Crystal  Space group  Case  Method  Work function [eV]
rhombohedral CoNi3(10-11)  R-3m  terminated by Ni over Co  r²SCAN  4.70
monoclinic CdCu2In2Se5(100)  Cm  terminated by CuSe over Se  r²SCAN+rVV10  5.52
hexagonal Ni5Sc(10-11)  P6/mmm  terminated by a half-occupied layer of Ni over ScNi2  r²SCAN  4.23
orthorhombic AlCo2ScZr(001)  Imm2  terminated by Zr over Co2Al  r²SCAN  2.67
tetragonal FeGe2LaRh(101)  I-4m2  terminated by a half-occupied layer of La over Fe  r²SCAN  2.79
monoclinic Co2NbZr(001)  P2_1/m  terminated by Zr over Co  r²SCAN  2.70
tetragonal AlCu3(110)  P4/mmm  terminated by a half-occupied layer of Cu over CuAl  r²SCAN  4.57
orthorhombic BaIn2Rh(100)  Cmcm  terminated by BaIn2Rh over BaIn2Rh  r²SCAN  3.40
cubic Rh5Sr8(100)  Pm-3m  terminated by 2 Rh over 4 Sr  r²SCAN  3.97
tetragonal AuInY2(100)  P4/mmm  terminated by 2 Y over AuIn  r²SCAN  3.22
Tm2Mn3Si5  P4/mnc  (100) surface, ending in Mn over Mn and Tm  r²SCAN  3.83
orthorhombic Ge3Li2Tm3(001)  Cmcm  terminated by Tm over Li  r²SCAN  3.14
orthorhombic Rh6SiZn5(001)  Immm  terminated by Zn over Rh2Zn  r²SCAN  4.72
YCo4B4  P42/nmc  (001) surface, ending in Y over 2 Co  r²SCAN  2.29
orthorhombic Fe2Hf3Si3(001)  Cmcm  terminated by HfSi over Hf  r²SCAN  3.89
monoclinic Nb6O(001)  C2/m  terminated by 2 Nb over Nb  r²SCAN  4.50
Ba8IrO2  C2/m  (010) surface, ending in 2 Ba over Ba4IrO2  r²SCAN+rVV10  2.31
tetragonal GeIr3(101)  I4/mcm  terminated by Ir over IrGe  r²SCAN  4.98
tetragonal CuPd3Zr2(001)  P4mm  terminated by Pd over Zr  r²SCAN  4.81
hexagonal CaZn5(10-11)  P6/mmm  terminated by Zn over Zn and Zn  r²SCAN  4.26
hexagonal PPdSm(10-12)  P6_3/mmc  terminated by PdP over 2 Sm  r²SCAN  3.31
cubic CCo3Sc(100)  Pm-3m  terminated by ScCo over Co2C  r²SCAN  4.39
post-perovskite CaO3Rh(001)  -  terminated by O over Rh  r²SCAN  5.78
hexagonal Al2MnSi(10-10)  P6_3/mmc  terminated by a half-occupied layer of Si over MnAl2  r²SCAN  4.53